DFT results

When interstitial O near the a-Al2O3/a-InGaZnO4 interface (0.5 Å into the amorphous InGaZnO4 from interface 2, bonded to 1 O + 1 Zn at charge +2, bonded to 1 Al + 2 In + 1 Zn at charge -2) is calculated with HSE06 (remark: one site in one model; the glass itself may hold the carrier; not converged with the cell's size; this method missed its lab check), the transition level above valence band of amorphous InGaZnO4 (+2/+1) is 0.65 eV, the transition level below conduction band of amorphous InGaZnO4 (+2/+1) is 1.97 eV, the transition level above valence band of amorphous Al2O3 (+2/+1) is 0.53 eV and the transition level below conduction band of amorphous Al2O3 (+2/+1) is 4.91 eV. When an O vacancy with added N near the interface of amorphous SiO2 on amorphous InGaZnO4 (model 2) (1.2 Å into the amorphous InGaZnO4 from interface 1) is calculated with TASK (remark: one site in one model; the defect moves or rebonds away from this site; an unsure charge correction; its depth differs with its charge; the same calculation in HSE06 missed its lab check), the transition level above valence band of amorphous InGaZnO4 (+4/+1) is 1.03 eV.